Computed values

Task: estimate the PBEsol result for a neutral vacancy on the Ti sublattice (site 1 of 4) in Ti8CN3 [P-4m2, tetragonal] (24-atom cell, from the pure elements).
Answer: E_f 4.20 eV

Q: What does r2SCAN give for Pt2La2Si3Ge [Amm2, orthorhombic]?
A: The density of states within about 0.4 eV of the Fermi energy is 0.333 states/eV per atom, the modulus of rigidity (Hill average) is 60.71 GPa, the E_Hill is 155.7 GPa, the mixing energy relative to LaPtGe2 and LaPtSi2 in the Cmcm structure is -23.62 meV per atom, the isotropic Poisson ratio (VRH) is 0.282 and the speed of sound (longitudinal, polycrystalline) is 4.838 km s⁻¹.

Task: estimate the r2SCAN result for Cu2SiS3 [Cmc2_1, orthorhombic].
Answer: electron band mass 0.57 m_0

Task: estimate the r2SCAN result for a Pb dopant on an As site (next to 6 Hf) in Bi2ZrHf3As2 [P3m1, trigonal] (1 in 8).
Answer: cell length a 3.979 Å, lattice constant c 13.43 Å, doped-site bond distance d_avg, averaged over the 6 nearest neighbours 2.866 Å and per-atom volume change ΔV/V0 1.926 %